{"compound": "SrAu2(CN)4", "space_group": "No. 123", "method": "r2SCAN meta-GGA", "ΔHf [eV atom⁻¹]": -0.12}